BaCu₄As₂ [R3̄m, no. 166], Sn on the As site (Sn_As), 1 in every 8 substituted by r2SCAN+SOC (remark: doubtful: it includes the strain energy of another functional's geometry) -> energy of substitution 1.0 eV
NaAsS2 [Cc], Cl substituting for S (4-fold site), 1 in 16 by r²SCAN -> energy of substitution 0.0 eV
SrPd₂Al [R3̄m, no. 166], Ba on the Sr site (Ba_Sr), 1 in every 8 substituted by r²SCAN -> energy of substitution 0.2 eV
Sc3Sb2Te [C2/m], Mn substituting for Sb, 1 in 10 by GGA-PBEsol -> energy of substitution 4.2 eV
C54 TiSi₂, Mg on the Ti site (Mg_Ti), 1 in every 12 substituted by PET-OMat-S (machine-learned potential) -> energy of substitution 2.9 eV
MoSi2-type Ti₂Pd [I4/mmm, no. 139], Mo on the Pd site (Mo_Pd), 1 in every 9 substituted by HSE (remark: doubtful) -> energy of substitution 1.3 eV
blue gold (AuIn₂), Ti on the Au site (Ti_Au), 1 in every 8 substituted by HSE -> energy of substitution 1.8 eV
CaAl2SiO6 [Cc], Ni substituting for Al (6-fold site), 1 in 8 by r²SCAN -> energy of substitution 6.4 eV
Ge₃SiC₄ [Cm, no. 8], P on the C site (P_C) (site 3 of 3), 1 in every 16 substituted by vdW-DF3-opt2 (remark: doubtful: it includes the strain energy of another functional's geometry) -> energy of substitution -0.1 eV
BPSe₄ [P222, no. 16], As on the Se site (As_Se) (site 1 of 2), 1 in every 32 substituted by r2SCAN+D3(BJ) -> energy of substitution 1.2 eV
ZrTe [P-6m2], Mn substituting for Zr, 1 in 18 by r2SCAN+rVV10 -> energy of substitution 2.1 eV
Li2ZnSi [P-3m1], Al substituting for Zn, 1 in 18 by GGA-PBEsol (remark: doubtful) -> energy of substitution 0.3 eV
MgY₃Cu₈ [Cm, no. 8], Ag on the Cu site (Ag_Cu) (site 3 of 4), 1 in every 24 substituted by GGA-PBEsol -> energy of substitution 0.1 eV
D03 Fe₃Si, Pt on the Si site (Pt_Si), 1 in every 8 substituted by r2SCAN+rVV10 (remark: doubtful: it includes the strain energy of another functional's geometry) -> energy of substitution 0.8 eV
Ti₃IrCo₂ [P4/mmm, no. 123], Pt on the Co site (Pt_Co), 1 in every 8 substituted by PET-OMat-S (machine-learned potential) -> energy of substitution -0.7 eV
Co₂AgAl₄ [R3m, no. 160], Mn on the Co site (Mn_Co) (3-fold site), 1 in every 8 substituted by GGA-PBEsol -> energy of substitution 0.0 eV
MgSiO₃ post-perovskite [Cmcm, no. 63], Nb on the Mg site (Nb_Mg), 1 in every 12 substituted by GGA-PBEsol -> energy of substitution 5.4 eV
Zr₅Ir₃ [P6₃/mcm, no. 193], Hf on the Zr site (Hf_Zr) (8-fold site), 1 in every 20 substituted by MS-PBEl (remark: doubtful: it includes the strain energy of another functional's geometry) -> energy of substitution -0.1 eV
Zn2SnGeAs4 [I-4], In substituting for Sn, 1 in 5 by SevenNet-0 (machine-learned potential) -> energy of substitution 0.0 eV
TaSn₃S₈ [P3̄m1, no. 164], Se on the S site (Se_S) (site 4 of 4), 1 in every 24 substituted by rVV10 -> energy of substitution 0.4 eV
triclinic CuWO4 [P-1], Ir substituting for W, 1 in 4 by r²SCAN (remark: not the ground state) -> energy of substitution 7.1 eV
TiAu4 [C2/m], Ge substituting for Au, 1 in 24 by PET-MAD-S 1.6 (machine-learned potential) -> energy of substitution 0.9 eV
Ac2O3 [P-3m1], S substituting for O (6-fold site), 1 in 27 by r²SCAN -> energy of substitution 2.0 eV
MgAgSb [I-4c2], Au substituting for Ag (9-fold site), 1 in 8 by r²SCAN -> energy of substitution -0.4 eV